Within DFT-HSE06, the (11-20) surface of tantalum zinc gallium carbide (Ta4ZnGaC2) in P-6m2 (6.2 Å film) is found to have a WF of 3.68 eV.

Within SOGGA, the (110) surface of NiAu4Zn3 intermetallic in P4/mmm (4.4 Å film) is found to have a WF of 4.74 eV.

The (11-20) surface of cesium chromium telluride (CsCrTe2) in R-3m (8.3 Å film) was studied in DFT-PBEsol, where its WF equals 3.18 eV.

The (100) surface of Mg3La2Pd2 in C2/m (9.6 Å film) was studied in rev-vdW-DF2, where its WF equals 3.04 eV.

The (11-20) surface of BaMg2Au intermetallic in R3m (9.6 Å film) was studied in AM05, where its WF equals 2.01 eV.

Within HSE12, a (101) film of LaPdBi2 intermetallic (about 8 Å thick (on the ordered crystal's own axes)) is found to have a WF of 4.29 eV.

The (100) surface of HfAg3 intermetallic in P4/nmm (8.0 Å film) was studied in DFT-PBEsol, where its WF equals 3.85 eV.

Within DFT-r2SCAN, the (110) surface of titanium niobium silicide (TiNbSi4) in C2/m (10.2 Å film) is found to have a WF of 3.59 eV.

Within r²SCAN+rVV10, the (11-20) surface of Ru2PtNiAl4 intermetallic in R-3m (10.5 Å film) is found to have a WF of 4.99 eV.

Within HSE12s, the (11-20) surface of AuCuSn2 intermetallic in R-3 (11.0 Å film) is found to have a WF of 4.44 eV.

A (10-10) film of ruthenium zinc silicide (RuZn2Si) (about 10 Å thick (on the ordered crystal's own axes), with Rh for the outermost Ru) was studied in DFT (LDA), where its WF equals 4.17 eV.

The (001) surface of Pt5PdCu6 intermetallic in P2/m (19.5 Å film) was studied in DFT-PBEsol, where its WF equals 5.39 eV.

The (010) surface of Zr2Co2Al intermetallic in Immm (13.0 Å film) was studied in r²SCAN+rVV10, where its WF equals 4.26 eV.

Within DFT-r2SCAN, the (001) surface of scandium manganese carbide (Sc2MnC2) in C2/m (10.8 Å film) is found to have a WF of 3.08 eV.

The (010) surface of Nb8Fe intermetallic in Fmmm (19.4 Å film) was studied in DFT-HSE06, where its WF equals 3.88 eV.

TiV3C2P2 (11-20) in P3m1 (7.6 Å film) was studied in DFT-r2SCAN, where its WF equals 4.43 eV.

Within vdW-DF2, a sheet of KOsOCl4 in C2/m (1 layer) (remark: doubtful) is found to have a WF of 7.09 eV.

The (11-20) surface of FeCo4Ni in P3m1 (7.4 Å film) was studied in DFT-PBEsol, where its WF equals 4.42 eV.

The (010) surface of Au8Ag3Al2 intermetallic in Cmmm (14.9 Å film) was studied in DFT-HSE06 (remark: doubtful), where its WF equals 4.28 eV.

The (110) surface of AgAuPdSn intermetallic in F-43m (4.6 Å film) was studied in r²SCAN+rVV10, where its WF equals 4.45 eV.

The (010) surface of zirconium titanium nitride (ZrTiN) in C2/m (9.5 Å film) was studied in DFT-HSE06, where its WF equals 3.09 eV.

The (100) surface of Ba3Sr in C2/m (12.2 Å film) was studied in DFT-PBEsol, where its WF equals 2.40 eV.

Within DFT (LDA), the (10-10) surface of BaIrRh2In4 intermetallic in R-3m (5.2 Å film) is found to have a WF of 3.54 eV.

Within SCAN+rVV10, the (11-20) surface of GaAlAs2 in P-3m1 (7.5 Å film) is found to have a WF of 5.58 eV.